DFT results

rutile SnO<sub>2</sub>(110) hydroxylated with 4.7 terminal + 4.7 bridging OH nm⁻², with 2.3 OH nm⁻² exchanged for Br (periodic surface cell, 1.29 nm² in area) was studied in r2SCAN+rVV10 (remark: sensitive to the slab's thickness), where its mean Bader charge (added Br bonded to 1 Sn) equals -0.54 e and its mean Br-Sn bond length (added Br bonded to 1 Sn) equals 2.585 Å.
α-Al<sub>2</sub>O<sub>3</sub>(1-102) (initially bare) at a coverage of 6.6 HF/nm² (periodic surface cell, 1.22 nm² in area) was studied in r2SCAN+rVV10, where its mean Bader charge (added F bonded to 1 Al) equals -0.87 e and its mean F-Al bond length (added F bonded to 1 Al) equals 1.693 Å.
F-substituted AlN(0001) (4.0 N per nm² → 3 F each, F/Al_top = 3/4) (periodic surface cell, 1.00 nm² in area) was studied in r2SCAN+rVV10 (remark: a rebuilt layer, which a real surface needn't reach; the polar slab has an unscreened field), where its mean Bader charge (added F bonded to 2 Al) equals -0.90 e and its mean F-Al bond length (added F bonded to 2 Al) equals 1.852 Å.
a hydroxylated tetragonal SrTiO<sub>3</sub>(001) surface with SrO termination in reconstructed form, carrying OH that bridge two Sr and lattice OH, after 5.0 HF per nm² have adsorbed (periodic surface cell, 1.21 nm² in area) was studied in r2SCAN+rVV10 (remark: a rebuilt layer, which a real surface needn't reach), where its mean Bader charge (added H bonded to 1 O) equals 0.63 e and its mean H-O bond length (added H bonded to 1 O) equals 0.988 Å.